Q: What does r2SCAN+rVV10 give for SnSiSe4 (space group P-42c)?
A: The valence-band separation Ev1 − Ev2 is 0.27 eV.

Q: What does r2SCAN give for Ag3ZnGa7 (space group No. 12)?
A: The density of states at the Fermi level is 0.31 per eV per atom.

Q: What does r2SCAN give for RhAsS (space group No. 29)?
A: The b-axis hole mass mh,b is 0.51 m0, the a-axis hole effective mass is 0.55 m0 and the hole effective mass along c is 0.67 m0.

Task: estimate the r2SCAN shifted to the HSE06 gap result for Pr5Ta2O12 (space group No. 12) (remark: 4f levels left out).
Answer: computed energy difference ΔE (absorption onset minus band gap) 0.02 eV, photon energy hν at the 10 per micron onset of direct absorption 1.69 eV, α_dir(589 nm) 0.00 per μm and limiting efficiency of a 0.5-micrometre-thick solar cell based on the direct absorption spectrum 16.0 %

Q: What does r2SCAN give for Li3Y2TiS6 (space group C2/m)?
A: The average Bader charge of Li is 0.91 e, the average Bader charge of Y is 2.01 e, the average Bader charge of Ti is 1.74 e and the average Bader charge of S is -1.41 e.

Task: estimate the r2SCAN result for Ca2EuRuO6 (space group No. 7).
Answer: average Bader charge of Ca 1.58 e, average Bader charge of Eu 2.04 e, average Bader charge of Ru 2.15 e and average Bader charge of O -1.22 e

Q: What does r2SCAN+U give for ScV2O6 (space group Cm)?
A: The largest spin magnetic moment in an atom-centered sphere is 0.70 μ_B.

Task: estimate the r2SCAN result for V3Co7 (space group No. 12).
Answer: ρλ product along the least favorable axis 19.3 ×10⁻¹⁶ Ω m² and transport spin polarisation -38 %